Calculated properties

Compound; Case; Theory; Remark; Result
Si-N bond scission by aqueous H₃PO₄ in Si(NHSiH₃)₃-NH₂ (a model cluster for Si3N4); 3 extra explicit H2O, [etchant] = 1 M, associative pathway; ωB97M-V/SMD//B3LYP-D4; "this method missed its lab check; the change with temperature is unreliable; ωB97M-V's Si-N barriers are far below those from measured etch rates"; "activation free energy at 80 °C (largest rise from the reactants or any earlier minimum) 29.7 kJ mol⁻¹; log10(k_Eyring/s⁻¹) per bond at 80 °C with 1 mol/L etchant 8.5; activation free energy at 160 °C (largest rise from the reactants or any earlier minimum) 46.4 kJ mol⁻¹; log10(k_Eyring/s⁻¹) per bond at 160 °C with 1 mol/L etchant 7.4"
Ge–O scission in Ge(OH)₃-OH by HF₂⁻(aq); 3 extra explicit H2O, [etchant] = 1 M, associative pathway; ωB97M-V/SMD//B3LYP-D4; "this method missed its lab check; the change with temperature is unreliable"; "activation free energy at 80 °C (largest rise from the reactants or any earlier minimum) 36.7 kJ mol⁻¹; log10(k_Eyring/s⁻¹) per bond at 80 °C with 1 mol/L etchant 7.4"
the aqueous cleavage of the Hf-O bond of Hf(OH)3-OY(OH)2(H2O) (a cluster model of doped or mixed HfO2) by water; 3 further explicit waters, in pure water, hydrolysis; ωB97M-V/SMD//B3LYP-D4; "this method missed its lab check; the change with temperature is unreliable; the metal has fewer neighbors than in many solids, so may react far more easily than its film; the metal may hold too few waters; ωB97M-V's barriers on metals are below measured ones; forms with a further bridge, which can be much lower, were left out"; "activation free energy at 80 °C (largest rise from the reactants or any earlier minimum) 63.4 kJ mol⁻¹; log10(k_Eyring/s⁻¹) per bond at 80 °C in pure water 3.5; activation free energy at 160 °C (largest rise from the reactants or any earlier minimum) 66.3 kJ mol⁻¹; log10(k_Eyring/s⁻¹) per bond at 160 °C in pure water 5.0"
oxidation of the Si–Ge bond in the SiGe cluster model SiH(GeH₃)(OH)-GeH₃ by H₂O₂ in aqueous solution; 3 more waters included explicitly, 1 mol dm⁻³ etchant, oxidation proceeds stepwise; ωB97M-V/SMD//B3LYP-D4; "this method missed its lab check; the change with temperature is unreliable; ωB97M-V's barriers for Ge and SiGe are far above those from measured etch rates"; "activation free energy at 80 °C (largest rise from the reactants or any earlier minimum) 102.0 kJ mol⁻¹; log10(k_Eyring/s⁻¹) per bond at 80 °C with 1 mol/L etchant -2.2"
H₃PO₄-induced Si–N bond scission at the Si(OH)₂-NH unit of the silicon nitride model ring Si(OH)₂NH(SiH₂NH) in water; 3 extra explicit H2O, [etchant] = 1 M, associative pathway; ωB97M-V/SMD//B3LYP-D4; "this method missed its lab check; the change with temperature is unreliable; rough, as its top isn't a saddle; ωB97M-V's Si-N barriers are far below those from measured etch rates"; "activation free energy at 80 °C (largest rise from the reactants or any earlier minimum) 22.7 kJ mol⁻¹; log10(k_Eyring/s⁻¹) per bond at 80 °C with 1 mol/L etchant 9.5; activation free energy at 160 °C (largest rise from the reactants or any earlier minimum) 39.5 kJ mol⁻¹; log10(k_Eyring/s⁻¹) per bond at 160 °C with 1 mol/L etchant 8.2"
the aqueous cleavage of the In-O bond of [In(OH)3-OSi(OH)3]⁻ (a cluster model of a silicate of In) by acid hydrolysis with H3O⁺; 3 further explicit waters, etchant at 1 mol/L, hydrolysis; ωB97M-V/SMD//B3LYP-D4; "this method missed its lab check; the change with temperature is unreliable; the metal has fewer neighbors than in many solids, so may react far more easily than its film; the metal may hold too few waters; ωB97M-V's barriers on metals are below measured ones; forms with a further bridge, which can be much lower, were left out"; "activation free energy at 80 °C (largest rise from the reactants or any earlier minimum) 40.0 kJ mol⁻¹; log10(k_Eyring/s⁻¹) per bond at 80 °C with 1 mol/L etchant 6.9; activation free energy at 160 °C (largest rise from the reactants or any earlier minimum) 41.8 kJ mol⁻¹; log10(k_Eyring/s⁻¹) per bond at 160 °C with 1 mol/L etchant 7.9"
wet-etch reaction in which aqueous HF₂⁻ breaks the Si-Si bond of silicon modeled as a SiH₂(OH)-SiH₂OH cluster; 3 extra explicit H2O, [etchant] = 1 M, associative pathway; ωB97M-V/SMD//B3LYP-D4; "this method missed its lab check; the change with temperature is unreliable"; "activation free energy at 80 °C (largest rise from the reactants or any earlier minimum) 78.5 kJ mol⁻¹; log10(k_Eyring/s⁻¹) per bond at 80 °C with 1 mol/L etchant 1.3"
ring-opening reaction between aqueous OH⁻ and the strained-SiO₂ model compound SiF₂O(SiH₂O) via Si–O scission at SiF₂-O; 3 extra explicit H2O, [etchant] = 1 M, associative pathway; ωB97M-V/SMD//B3LYP-D4; "this method missed its lab check; the change with temperature is unreliable; rough, as its top isn't a saddle"; "activation free energy at 80 °C (largest rise from the reactants or any earlier minimum) 45.1 kJ mol⁻¹; log10(k_Eyring/s⁻¹) per bond at 80 °C with 1 mol/L etchant 6.2"
Si–N bond cleavage by aqueous HF₂⁻ in the silicon nitride cluster model Si(NH₂)F₂-NH₂; 3 extra explicit H2O, [etchant] = 1 M, associative pathway; ωB97M-V/SMD//B3LYP-D4; "this method missed its lab check; the change with temperature is unreliable; ωB97M-V's Si-N barriers are far below those from measured etch rates"; "activation free energy at 80 °C (largest rise from the reactants or any earlier minimum) 49.3 kJ mol⁻¹; log10(k_Eyring/s⁻¹) per bond at 80 °C with 1 mol/L etchant 5.6"
water-induced Si–F bond rupture facilitated by NH₃ in Si(OSiH₃)₃–F (a cluster mimicking fluorinated SiO₂) under aqueous conditions; 3 extra explicit H2O, [etchant] = 1 M, associative pathway; ωB97M-V/SMD//B3LYP-D4; "this method missed its lab check; the change with temperature is unreliable"; "activation free energy at 80 °C (largest rise from the reactants or any earlier minimum) 59.8 kJ mol⁻¹; log10(k_Eyring/s⁻¹) per bond at 80 °C with 1 mol/L etchant 4.0"
the aqueous cleavage of the Ge-O bond of Ge(OH)3-OGe(OH)3 (a cluster model of GeO2) by HO2⁻ (keeping its O-O bond); 3 further explicit waters, etchant at 1 mol/L, associative path; ωB97M-V/SMD//B3LYP-D4; "this method missed its lab check; the change with temperature is unreliable"; "activation free energy at 80 °C (largest rise from the reactants or any earlier minimum) 47.2 kJ mol⁻¹; log10(k_Eyring/s⁻¹) per bond at 80 °C with 1 mol/L etchant 5.9"
aqueous cleavage of the Si-N bond of Si(OSi(OH)3)(OH)2-NHSiH3 (a cluster model of nitride with silica on it) by H3PO4; 3 extra explicit H2O, [etchant] = 1 M, associative pathway; ωB97M-V/SMD//B3LYP-D4; "this method missed its lab check; the change with temperature is unreliable; ωB97M-V's Si-N barriers are far below those from measured etch rates"; "activation free energy at 80 °C (largest rise from the reactants or any earlier minimum) 43.6 kJ mol⁻¹; log10(k_Eyring/s⁻¹) per bond at 80 °C with 1 mol/L etchant 6.4; activation free energy at 160 °C (largest rise from the reactants or any earlier minimum) 62.9 kJ mol⁻¹; log10(k_Eyring/s⁻¹) per bond at 160 °C with 1 mol/L etchant 5.4"
Si(OSiH₃)₂(CH₃)–OSiH₃ + HF₂⁻(aq) (Si–O cleavage, low-k SiCOH cluster model); 3 extra explicit H2O, [etchant] = 1 M, associative pathway; ωB97M-V/SMD//B3LYP-D4; "this method missed its lab check; the change with temperature is unreliable"; "activation free energy at 80 °C (largest rise from the reactants or any earlier minimum) 72.5 kJ mol⁻¹; log10(k_Eyring/s⁻¹) per bond at 80 °C with 1 mol/L etchant 2.1"
splitting of the germanium model compound Ge(OH)₃-GeH₃ at the Ge-Ge bond by the HF₂⁻ anion in water; 3 extra explicit H2O, [etchant] = 1 M, associative pathway; ωB97M-V/SMD//B3LYP-D4; "this method missed its lab check; the change with temperature is unreliable; ωB97M-V's barriers for Ge and SiGe are far above those from measured etch rates"; "activation free energy at 80 °C (largest rise from the reactants or any earlier minimum) 146.8 kJ mol⁻¹; log10(k_Eyring/s⁻¹) per bond at 80 °C with 1 mol/L etchant -8.8"
Si-N bond scission by aqueous H₃PO₄ in Si(NH₂)₂F-NHSiH₃ (a model cluster for Si3N4); 4 extra explicit H2O, [etchant] = 1 M, associative pathway; ωB97M-V/SMD//B3LYP-D4; "this method missed its lab check; the change with temperature is unreliable; probably overstates the barrier, as another protonated group would leave first; ωB97M-V's Si-N barriers are far below those from measured etch rates"; "activation free energy at 80 °C (largest rise from the reactants or any earlier minimum) 34.2 kJ mol⁻¹; log10(k_Eyring/s⁻¹) per bond at 80 °C with 1 mol/L etchant 7.8; activation free energy at 160 °C (largest rise from the reactants or any earlier minimum) 33.8 kJ mol⁻¹; log10(k_Eyring/s⁻¹) per bond at 160 °C with 1 mol/L etchant 8.9"
aqueous Ge-Si scission with HF₂⁻ as the etching species (GeH(GeH₃)(SiH₃)-SiH₃ cluster for SiGe); 1 M etchant, +3 explicit H2O, direct reaction, no adduct formed; ωB97M-V/SMD//B3LYP-D4; "this method missed its lab check; the change with temperature is unreliable; ωB97M-V's barriers for Ge and SiGe are far above those from measured etch rates"; "activation free energy at 80 °C (largest rise from the reactants or any earlier minimum) 176.0 kJ mol⁻¹; log10(k_Eyring/s⁻¹) per bond at 80 °C with 1 mol/L etchant -13.2"
aqueous Hf–N bond cleavage by H₂O₂ (O–O bond intact) in the Hf(OH)₃-NH₂ cluster model of an oxidized hafnium nitride surface; 3 additional explicit water molecules, 1 M etchant, pathway in which the metal first binds the incoming group; ωB97M-V/SMD//B3LYP-D4; "this method missed its lab check; the change with temperature is unreliable; the metal has fewer neighbors than in many solids, so may react far more easily than its film; the metal may hold too few waters; ωB97M-V's barriers on metals are below measured ones"; "activation free energy at 80 °C (largest rise from the reactants or any earlier minimum) 51.7 kJ mol⁻¹; log10(k_Eyring/s⁻¹) per bond at 80 °C with 1 mol/L etchant 5.2"
aqueous Ti–N bond cleavage by H₂O₂ (O–O bond intact) in the Ti(OH)₃-NH₂ cluster model of an oxidized titanium nitride surface; 3 additional explicit water molecules, 1 M etchant, pathway in which the metal first binds the incoming group; ωB97M-V/SMD//B3LYP-D4; "this method missed its lab check; the change with temperature is unreliable; the metal has fewer neighbors than in many solids, so may react far more easily than its film; the metal may hold too few waters; ωB97M-V's barriers on metals are below measured ones"; "activation free energy at 80 °C (largest rise from the reactants or any earlier minimum) 52.7 kJ mol⁻¹; log10(k_Eyring/s⁻¹) per bond at 80 °C with 1 mol/L etchant 5.1"
the aqueous cleavage of the Ga-O bond of Ga(OH)2(H2O)-OGa(OH)2(H2O) (a cluster model of Ga2O3) by NH3; 3 further explicit waters, etchant at 1 mol/L, a path on which the metal first binds the new group; ωB97M-V/SMD//B3LYP-D4; "this method missed its lab check; the change with temperature is unreliable; the metal has fewer neighbors than in many solids, so may react far more easily than its film; the metal may hold too few waters; ωB97M-V's barriers on metals are below measured ones; forms with a further bridge, which can be much lower, were left out"; "activation free energy at 80 °C (largest rise from the reactants or any earlier minimum) 38.5 kJ mol⁻¹; log10(k_Eyring/s⁻¹) per bond at 80 °C with 1 mol/L etchant 7.2"
Si(OSiH₃)₂F–OSiH₃ + H2O (aqueous Si–O cleavage assisted by NH₃, SiO₂ cluster model); 3 extra explicit H2O, [etchant] = 1 M, associative pathway; ωB97M-V/SMD//B3LYP-D4; "this method missed its lab check; the change with temperature is unreliable"; "activation free energy at 80 °C (largest rise from the reactants or any earlier minimum) 67.0 kJ mol⁻¹; log10(k_Eyring/s⁻¹) per bond at 80 °C with 1 mol/L etchant 3.0"
the aqueous oxidation of the Si-Si bond of SiH(SiH3)F-SiH3 (a cluster model of silicon) by HO2⁻; 3 further explicit waters, etchant at 1 mol/L, multistep oxidation; ωB97M-V/SMD//B3LYP-D4; "this method missed its lab check; the change with temperature is unreliable; rough, as its top isn't a saddle"; "largest free energy barrier at 80 °C measured from the reactants or any preceding on- or off-pathway minimum 35.6 kJ mol⁻¹; log10(k_Eyring/s⁻¹) per bond at 80 °C with 1 mol/L etchant 7.6"
the aqueous cleavage of the Si-O bond of Si(OH)3-OHf(OH)3 (a cluster model of a silicate of Hf) by water; 3 further explicit waters, in pure water, associative path; ωB97M-V/SMD//B3LYP-D4; "this method missed its lab check; the change with temperature is unreliable; the metal has fewer neighbors than in many solids, so may react far more easily than its film; the metal may hold too few waters; forms with a further bridge, which can be much lower, were left out"; "activation free energy at 80 °C (largest rise from the reactants or any earlier minimum) 76.5 kJ mol⁻¹; log10(k_Eyring/s⁻¹) per bond at 80 °C in pure water 1.5; activation free energy at 160 °C (largest rise from the reactants or any earlier minimum) 79.1 kJ mol⁻¹; log10(k_Eyring/s⁻¹) per bond at 160 °C in pure water 3.4"
Si–Si bond cleavage by water in the presence of aqueous ethylenediamine in the Si model cluster Si(SiH₃)₂(OH)-SiH₃; 3 extra explicit H2O, [etchant] = 1 M, associative pathway; ωB97M-V/SMD//B3LYP-D4; "this method missed its lab check; the change with temperature is unreliable"; "activation free energy at 80 °C (largest rise from the reactants or any earlier minimum) 55.6 kJ mol⁻¹; log10(k_Eyring/s⁻¹) per bond at 80 °C with 1 mol/L etchant 4.6"
aqueous cleavage of the B-O bond of B(OH)2-OSi(OH)3 (a cluster model of borosilicate glass) by water (helped by H2PO4⁻); 3 extra explicit H2O, [etchant] = 1 M, associative pathway; ωB97M-V/SMD//B3LYP-D4; "this method missed its lab check; the change with temperature is unreliable"; "activation free energy at 80 °C (largest rise from the reactants or any earlier minimum) 44.1 kJ mol⁻¹; log10(k_Eyring/s⁻¹) per bond at 80 °C with 1 mol/L etchant 6.3; activation free energy at 160 °C (largest rise from the reactants or any earlier minimum) 61.7 kJ mol⁻¹; log10(k_Eyring/s⁻¹) per bond at 160 °C with 1 mol/L etchant 5.5"